## NH<sub>3</sub>* + F* → NH<sub>2</sub>* + HF* on Ti<sub>5</sub>Si<sub>3</sub>(0001) (Si/Ti termination)
harmonic transition-state theory on optB88-vdW//rev-vdW-DF2 results
remark: the same calculation in rev-vdW-DF2 missed its lab check on barriers; the program warned about an electronic state
log10 k<sub>fwd</sub> (s⁻¹ per site, unit coverages) at 200 °C: -8.3
log10 k<sub>fwd</sub> (s⁻¹ per site, unit coverages) at 300 °C: -4.4
log10 k<sub>fwd</sub> (s⁻¹ per site, unit coverages) at 400 °C: -1.7
log10 k<sub>b</sub> (s⁻¹ per site, unit coverages) at 300 °C: 9.7

## amorphous In-Ga-Zn-O (In:Ga:Zn = 1:3:2), Ga atom (bonded to 4 O; 2.78 Å from the defect) at interstitial H (charge +1; as a hydroxyl; nearest metals Zn at 2.3 Å, In at 2.6 Å, Ga at 2.8 Å, Zn at 2.9 Å and Ga at 2.9 Å)
DFT-r2SCAN results
remark: not checked against measurements; a learned potential made the glass; includes a lasting rearrangement of the glass; without the cell's charged background, about 0.2 eV higher per unit of positive charge; with the core hole its sign may differ
Ga 1s binding energy shift without final-state effects, relative to the Ga average in the defect-free film: 0.20 eV
initial-state gallium 1s core-electron binding energy minus that of the same atom without the defect: 0.01 eV

## wurtzite GaN (P63mc), Re on Ga's site, charge +3, spin 1/2, about Cs symmetry, nucleus: Ga with 4 N at 1.91 to 2.08 Å, 3.25 Å from the atom with the most spin, mean of 2 alike
r2SCAN on HSE06 geometries results
remark: the isotropic part lacks core polarization; in a test radical the isotropic part was over 25% off the all-electron value
A<sub>iso</sub>(⁶⁹Ga): 75.0 MHz
⁶⁹Ga anisotropic hyperfine parameter b (A∥ = a + 2b): 6.18 MHz

## O at an interstitial site near the interface between (11-20)-oriented 4H-SiC and its SiO<sub>2</sub> overlayer, located 0.0 Å inside the amorphous SiO<sub>2</sub> layer from interface 1, coordinated by 3 Si at charge +2 and by 2 Si at charge -2, Fermi level set to the 4H-SiC VBM, chemical potential from the O<sub>2</sub> molecule
DFT-HSE06 results
remark: one site in one model; includes a wider rearrangement of the stack; the defect moves or rebonds away from this site; its depth differs with its charge; not checked against measurements
formation energy for a defect charge of +2: -2.93 eV
formation energy for a defect charge of +1: -1.58 eV

## gas-phase ligand-exchange TS for RuCl4 + Al(C2H5)3 → Ru(C2H5)Cl3 + Al(C2H5)2Cl, along the singlet reaction coordinate
ωB97X-V results
magnitude of the imaginary vibrational frequency: 61 cm^-1
Hirshfeld charge of the first reactant fragment: 0.22 e

## cyclo[CH(SiH<sub>3</sub>)CHCHCHCH] adsorbate on Ni/Si-terminated NiSi(010), Miller indices for b < a < c
rev-vdW-DF2 results
remark: this method missed its lab check on binding energies
harmonic Gibbs free energy of adsorption at 10 Pa and 200 °C: -1.14 eV
harmonic Gibbs free energy of adsorption at 10 Pa and 300 °C: -0.81 eV
harmonic Gibbs free energy of adsorption at 10 Pa and 400 °C: -0.49 eV

## corundum (aluminum oxide), C–C defect pair (C<sub>Al</sub>–C<sub>Al</sub>), charge state +3, total spin 1/2, approximate point group C1
DD-PBE0 on HSE06 geometries results
sum of Al atomic spin populations: -0.02 electrons
sum of C atomic spin populations: 0.00 electrons
sum of O atomic spin populations: 1.02 electrons

## molybdenum disilicide (I4/mmm), B interstitial (B<sub>i</sub>), most favorable position, B surrounded by 4 Si and 4 Mo atoms
DFT-r2SCAN results
net Bader charge of boron: -2.16 e
QTAIM atomic basin volume of B: 11.8 Å3

## Y(H<sub>2</sub>PO<sub>4</sub>)<sub>2</sub>(H<sub>2</sub>O)<sub>6</sub>⁺ (aq), square antiprismatic, singlet, ligand bound by 2 phosphoryl O, protonated at phosphoryl O ×4; ligand, in any protonation state: phosphate
B3LYP-D4/C-PCM with no outer waters results
highest ν<sub>harm</sub>: 3840 cm^-1

## fully passivated Si(100)-2×1 with one NH<sub>2</sub> on each dimer atom along one side of the row and one H on each along the other, band of the bend of SiH bonded to three Si (2 modes per cell) at the reacting site after the step N-H* + Hf(NEtMe)4 → N-Hf(NEtMe)3* + HNEtMe, cell area 1.2 nm²
r2SCAN+rVV10 results
remark: the product may have lower forms
intensity-weighted band center in the harmonic approximation: 608 cm^-1
harmonic frequency with H replaced by D: 452 cm^-1

## (2×1)-reconstructed Si<sub>0.5</sub>Ge<sub>0.5</sub>(100) surface with each dimer atom terminated by one chlorine atom, etch step (*Si)SiCl3 + *Ge-Cl → *Si-*Ge + SiCl4(g), where the two that stay were already bonded before the step (SiCl4 leaving, with a neighbour's Cl; once the site has reacted with 2 HCl), 1.22 nm² cell, at the silicon atom that initially has bonds of 2.04, 2.04 and 2.04 Å to chlorine and 2.38 Å to silicon and loses the 2.38 Å bond
r2SCAN+rVV10 results
remark: includes the strain of a crowded layer; may include the relief of strain in an etched pit; one random arrangement of the alloy
outward dipole difference per cell, μ<sub>final</sub> − μ<sub>initial</sub>, between the surfaces after and before the step, with any gaseous product desorbed: 0.01 e Å

## breaking of the Si-N bond by HF<sub>2</sub>⁻(aq) in SiN_x modeled as the cluster Si(NH<sub>2</sub>)<sub>2</sub>(OH)-NHSiH<sub>3</sub>, 1 further explicit water, etchant at 1 mol/L, associative path
r2SCAN-D4/SMD//B3LYP-D4 results
remark: this method missed its lab check; probably overstates the barrier, as another protonated group would leave first; with so few waters the barrier may be far off; ωB97M-V's Si-N barriers are far below those from measured etch rates
Δ‡G at 25 °C (greatest increase from the reactants or any preceding local minimum): 63.8 kJ mol⁻¹
log10 of the pseudo-first-order Eyring rate constant per bond in s⁻¹ at 25 °C and 1 mol/L etchant: 1.6

## SiH<sub>3</sub> adsorbed at Ru(0001) with 3.1 nm⁻² of pre-adsorbed Me-amd, 1.59 nm² cell, Me-amd: N,N'-dimethylacetamidinate
rev-vdW-DF2 results
remark: this method missed its lab check on clean surfaces; the clean surface's cell may differ in width
adsorption energy penalty vs. the clean surface (positive = weaker binding): 0.60 eV

## an O dangling bond (backed by three Hf) with added H near the interface of amorphous HfO2 on monolayer WS2, 1.5 Å into the amorphous HfO2 from interface 2
HSE06+D3(BJ) results
remark: one site in one model; a lower structure may be missing; not checked against measurements
binding energy (positive if bound) relative to interstitial H 5.6 Å into the amorphous HfO2 (Fermi level at mid-gap of monolayer WS2): 0.45 eV
binding energy (positive if bound) relative to interstitial H 5.6 Å into the amorphous HfO2 (Fermi level at the CBM of monolayer WS2): 0.45 eV

## SiON wet-etch step in which H<sub>2</sub>PO<sub>4</sub>⁻ cleaves the Si-N bond of the model cluster Si(OSiH<sub>3</sub>)<sub>2</sub>(NH<sub>2</sub>)-NHSiH<sub>3</sub> in water, 3 additional explicit water molecules, 1 M etchant, associative mechanism
PBE0-D3(BJ)/SMD//B3LYP-D4 results
remark: this method missed its lab check; the change with temperature is unreliable; probably overstates the barrier, as another protonated group would leave first; ωB97M-V's Si-N barriers are far below those from measured etch rates
log10 of the pseudo-first-order Eyring rate constant per bond in s⁻¹ at 80 °C and 1 mol/L etchant: 5.2
log10 of the pseudo-first-order Eyring rate constant per bond in s⁻¹ at 160 °C and 1 mol/L etchant: 4.6

## 3C-silicon carbide, substitutional Mg on the Si site (Mg<sub>Si</sub>), spin-polarized, total moment 2 μB at charge state 0 and 1 μB at charge state -1
DFT-r2SCAN results
remark: this method missed its lab check
acceptor ionization energy (-/0): 0.55 eV
(-/0) charge transition level below the CBM: 1.18 eV

## second activated complex formed as F⁻ breaks the Si–O bond of Si(OH)<sub>2</sub>F-OSiH<sub>3</sub> (a cluster mimicking SiO<sub>2</sub>) in aqueous solution, 4 further explicit waters, etchant at 1 mol/L, associative path; at this point: Si-O breaks
ωB97M-V/SMD//B3LYP-D4 results
Wiberg bond order between the central Si and the leaving O: 0.13
IAO-derived charge of the silicon center: 2.01 e
q<sub>IAO</sub>(leaving O): -1.04 e

## wurtzite-structure AlN containing 8.33 at.% calcium and 8.33 at.% titanium relative to total cations, (0001)-oriented film at -1% biaxial strain, single Al<sub>40</sub>Ca<sub>4</sub>Ti<sub>4</sub>N<sub>48</sub> special quasirandom structure, lowest unconstrained polarization-switching path found for 48 formula units
DFT (LDA) results
remark: not checked against measurements
ferroelectric switching barrier: 86.6 meV per formula unit

## clean monoclinic HfO<sub>2</sub>(-111) surface, Cl atom (bonded to Hf of the surface) of the adsorbed product of the step SiCl3* → SiCl2* + Cl* (earlier: Si2Cl6 dissociates at its bond to SiCl3; SiCl3 = trichlorosilyl), surface coverage 0.76 nm⁻²
r2SCAN ΔSCF on r2SCAN+rVV10 geometries results
remark: not checked against measurements; the product may have lower forms
Cl 2p3/2 binding energy minus that of Cl bonded to Si in gaseous Si<sub>2</sub>Cl<sub>6</sub>: -3.37 eV
initial-state term of ΔE<sub>B</sub>(Cl 2p3/2) relative to Cl attached to Si in Si<sub>2</sub>Cl<sub>6</sub> gas: -1.99 eV
screening contribution to the Cl 2p3/2 binding energy shift with respect to Cl bound to Si in gaseous Si<sub>2</sub>Cl<sub>6</sub>: -1.38 eV

## unsupported (100) nanosheet comprising 8 cationic layers of t-Hf<sub>0.5</sub>Zr<sub>0.5</sub>O<sub>2</sub> (P42/nmc), orientation given in the axes of a 3.6 × 3.6 × 5.2 Å cell, Hf planes alternating with Zr planes, 5 H<sub>2</sub>O per surface, in-plane cell area 37 Å²
r2SCAN+rVV10 results
remark: not checked against measurements; it may have no barrier to the lower form; some molecules are loosely bound and turn easily; sensitive to the arrangement of H; only metastable; the k-mesh can miss a band edge
VBM depth below the mean vacuum level of the two faces: 5.96 eV
average electron affinity (EA) of the top and bottom surfaces: 1.27 eV

## monoclinic zirconium dioxide (P2<sub>1</sub>/c), C–Ge defect pair (C<sub>O</sub>–Ge<sub>Zr</sub>), charge +4, at a 3-fold site of O, C1 symmetry, local vibrational mode: the 2nd highest of 3, mainly a stretch of O-C
DFT-r2SCAN results
remark: its lab check passed, but had no case like this
harmonic vibrational frequency: 1408 cm^-1
harmonic LVM frequency (defect carbon as ¹³C instead of ¹²C): 1372 cm^-1
harmonic vibrational frequency with ¹⁸O substituted for ¹⁶O at an O site 1.28 Å from the defect C atom: 1381 cm^-1

## amorphous ternary oxide containing gallium and zinc in a mole ratio of 1 to 1, O atom (bonded to 3 Ga; 3.21 Å from the defect) at interstitial H (charge +1; as a hydroxyl; nearest metals Zn at 2.5 Å, Ga at 2.5 Å, Ga at 2.5 Å, Ga at 2.6 Å and Zn at 2.8 Å)
DFT-r2SCAN results
remark: such values missed their lab check; a learned potential made the glass; includes a lasting rearrangement of the glass
¹⁷O C_Q: 5.80 MHz
η<sub>Q</sub>: 0.28

## amorphous In-Zn oxide (In:Zn = 5:1), In atom (bonded to 5 O at 2.09 to 2.20 Å), defect-free, quenched sample 5
r2SCAN with semicore states results
remark: such values missed their lab check, which had only other elements; a learned potential made the glass
¹¹⁵In NMR quadrupolar coupling parameter C_Q: 120 MHz

## amorphous InGaZnO4 of low density (4.75 g/cm³), O vacancy holding one H (charge 0; as H on metal; the missing O was bonded to 1 Ga and 2 Zn; nearest metals Ga at 1.7 Å, Zn at 2.8 Å, Zn at 2.8 Å, In at 3.0 Å and In at 3.6 Å)
HSE06 on r2SCAN geometries results
remark: not checked against measurements; a learned potential made the glass; this form is never the stable one in HSE06
rms width of the whole ESR spectrum from In, Ga and H hyperfine coupling: 722.1 mT
rms EPR linewidth ΔB<sub>rms</sub> (whole pattern, In, Ga and H hyperfine structure, top-contributing nucleus left out): 3.7 mT
spin participation number divided by the number of atoms in the cell (N ≈ 170): 0.016

## silicon-rich hydrogenated amorphous silicon nitride (SiN:H) with 13% H (modelled as Si52N56H16), reaction Si-Si + HCl → Si-Cl + H-Si of one molecule with one Si-Si bond, at one 2.43 Å bond picked for a low transition state, with the attacked Si bonded to 1 H, 2 N and 1 Si, and the leaving Si to 3 N and 1 Si at angles of 91°, 98° and 145° to the bond
PBE0-D3(BJ) on r2SCAN+rVV10 geometries results
remark: the same calculation in r2SCAN+rVV10 missed its lab check on reaction energies; the glass is a bond-switching model
energy of reaction from the separated gas molecule and glass, negative when energetically favored: -0.44 eV

## a bilayer of HfSSe (Se-Hf-S from the bottom) on ZrS2 in AbC AbC stacking, sites lettered from the bottom, anions in capitals, strained to a common lattice
optB86b-vdW results
remark: not checked against measurements; sensitive to the choice of valence shells
interlayer distance between facing atomic planes: 2.971 Å

## beta-Ga2O3 (C2/m), Ca on Ga's site next to Cl on O's site, charge 0, on the Ga site with 6 O at 1.94 to 2.07 Å and the O site with 3 Ga at 1.84 to 1.94 Å, atom: Ga with 3 O at 1.80 to 1.82 Å and 1 Cl at 2.24 Å, 2.2 Å from the defect
PBEsol ΔSCF on r2SCAN geometries results
remark: such values missed their lab check, which had only other elements
Ga 2p XPS chemical shift vs. the equivalent site in the defect-free crystal: 0.64 eV
ΔE<sub>B</sub>(Ga 2p) relative to the perfect-crystal Ga site average: 0.70 eV

## (010) surface of YF<sub>3</sub>, reaction YBr2* + F* + HBr(g) → YBr3* + HF(g) at a top Y atom (originally bonded to 8 F), 1.66 nm² surface cell
HSE06-D3(BJ)//r2SCAN+rVV10 results
remark: not checked against measurements
ΔE<sub>rxn</sub> for the ligand-uptake step: -0.06 eV

## wurtzite-type ZnO containing 2.08 at.% substitutional selenium on an anion basis, σ = 0, Zn<sub>48</sub>O<sub>47</sub>Se cell, lowest unconstrained +P → −P path found for 48 f.u.
DFT (LDA) results
remark: not checked against measurements
ferroelectric switching barrier: 63.2 meV per formula unit

## bare W(110), surface W atom (bonded to H and 10 W; level with the adsorbate-free surface's top heavy atom; one of 2 alike) beside the adsorbed product of the step C5H5* → C5H4* + H* (earlier: Cp is adsorbed alone), coverage 0.88 per nm²
r2SCAN+rVV10 results
remark: the product may have lower forms
W-H bond distance: 1.90 Å
minimum bond distance r<sub>min</sub>(W–W): 2.67 Å
maximum W–W bond length: 3.19 Å

## amorphous ternary oxide containing gallium and zinc in a mole ratio of 1 to 5, Zn atom (bonded to 3 O; to 4 O without the defect; 1.43 Å from the defect) at an O vacancy with one H 2.6 Å away (charge -1; as H on metal; the missing O was bonded to 1 Ga and 2 Zn; the metals nearest to the vacant site are Zn at 1.4 Å, Zn at 1.5 Å, Zn at 1.8 Å, Ga at 2.5 Å and Zn at 2.9 Å)
HSE06 on r2SCAN geometries results
remark: such values missed their lab check; a learned potential made the glass; it may ionize in a larger cell; metals trap two of the electrons, and in HSE06 such forms are almost never as stable as charge +1
⁶⁷Zn quadrupole coupling constant (C_Q): -20.2 MHz

## 2×1 reconstruction of the clean Ge(001) surface, reaction GeH3CH3(g) → GeH2CH3* + H* (dissociative adsorption) at the two atoms of one dimer (bare Ge and bare Ge), 2.56 nm² surface cell
r2SCAN+rVV10 results
transition-state interatomic distance of the Ge–Ge bond made in the reaction: 2.89 Å
d(H–Ge) at the TS (bond formed): 1.66 Å
transition-state interatomic distance of the Ge–H bond broken in the reaction: 1.88 Å
lower bound on the imaginary mode frequency at the first-order saddle point: 252 cm^-1